DFT results

| compound | space group | system | theory | remark | calculated band gap [eV] | lab value |
|---|---|---|---|---|---|---|
| Pt4CuAl3 | P4/mmm, tetragonal | at the lattice parameters of Ni4CuAl3 | HSE06 | - | 0.00 | - |
| Hf3TiO8 | C2/m | -0.8% biaxial strain in the (001) plane | RS-DDH | - | 4.55 | - |
| CaTiF6 | R-3, rhombohedral | - | PBEsol | - | 4.89 | - |
| ScAg3As2O8 | C2/m, monoclinic | +3% uniaxial deformation along [010] | HSE06 | - | 2.65 | - |
| zinc-blende BeS | - | (110) in-plane biaxial strain of +2%, no out-of-plane cell relaxation | PBEsol | - | 2.88 | unstrained BeS (F-43m): band gap 5.5 eV |
| Ga3GeCN3 | Pm | - | LDA | - | 2.06 | - |
| beta-Ge3N4 | P63/m, hexagonal | applied [1-100]–[11-20] shear of +1.2% | revTPSS | - | 2.25 | - |
| CdHg3Se3Te | R3m, rhombohedral | - | HSE06 | - | 0.18 | - |
| Be2PAt | I-42d, tetragonal | - | HSE06 | - | 2.14 | - |
| LiVCoAl | F-43m, cubic | biaxially strained by +2.4% in the (001) plane | PBEsol+DMFT | - | 0.00 | - |
| LaAuO3 | R-3c, rhombohedral | - | WC | - | 0.00 | - |
| SnO2 | C2/m | - | r²SCAN | - | 2.05 | SnO2 (rutile, P42/mnm): band gap 3.7 eV (0 K) |
| Ba3SrI4Br4 | Pm | - | HSE06 | - | 4.49 | - |
| Bi2O2S | Pnnm, orthorhombic | +1% strain along the [001] axis, no transverse cell relaxation | RS-DDH | - | 1.53 | - |
| BaCu2O3 | Cmmm, orthorhombic | - | HSEsol | - | 0.00 | - |
| Na2InPb | F-43m, cubic | at the lattice parameters of Na2CdPb | LDA | - | 0.00 | - |
| Al4SnSb | P4/mmm | - | HISS+SOC | - | 0.00 | - |
| SrScZn2Ga2 | P-3m1, trigonal | - | r²SCAN+rVV10 | - | 0.00 | - |
| Sc3InN4 | I4/mmm, tetragonal | - | HSE03 | - | 1.41 | - |
| TiHfIr2 | P4/mmm, tetragonal | at the lattice parameters of ScHfIr2 | PBEsol+DMFT | - | 0.00 | - |
| SrCa2PbTe3Se | Pm, monoclinic | - | PBEsol | - | 1.87 | - |
| CuCdInS3 | Cm | - | HSE06 | - | 1.13 | - |
| GaPS2Se2 | P1, triclinic | at the lattice parameters of AlPS2Se2 | r²SCAN | - | 2.22 | - |
| SbNO | I212121 | - | LDA | doubtful: it relaxed to a cell whose proportions differ from the given one's by over 8% | 0.91 | - |
| Ir5CuAl4 | P4/mmm, tetragonal | at the lattice parameters of Ni5CuAl4 | HSEsol | - | 0.00 | - |
| K2PbHfTe4 | P2/m, monoclinic | external pressure of 1.5 GPa | HSE06 | - | 0.79 | - |
| InGaS2 | I4/mcm | - | sX-LDA | - | 0.00 | - |
| Hf3S | R-3c, rhombohedral | - | HSE06 | - | 0.00 | - |
| PdWP2 | P63/mmc, hexagonal | - | HSE06 | - | 0.00 | - |
| CsRbV2P4 | F-43m, cubic | - | HSE06 | - | 0.00 | - |
| NbNi2 | Immm | +3.6% biaxial strain in the (001) plane | r²SCAN+rVV10 | - | 0.00 | - |
| Ge3Si6C | Cm, monoclinic | -1.5% uniaxial deformation along [001] | PBEsol | - | 0.00 | - |